With DFT (r2SCAN), we obtain for GaAlS3 in Cc (+1% uniaxial strain along [001]) a largest S–ligand distance in the first coordination shell of 2.335 Å and a mean transverse strain ε_trans of -0.263 %.
Calculations on Ca2Pd4SiGeP2 in Amm2 with BEEF-vdW yield an E_f of -0.8 eV/atom.
With PET-MAD-S 1.6 (machine-learned potential), we obtain for NaAgYInI6 in R3 (-1% biaxial strain in the (0001) plane) (remark: without LO-TO splitting) a maximum zone-center phonon frequency (no LO-TO splitting) of 163 1/cm.
Calculations on InGaAsBi in P3m1 with PET-OMAD-S (machine-learned potential) (remark: without LO-TO splitting) yield a maximum zone-center phonon frequency (no LO-TO splitting) of 224 1/cm.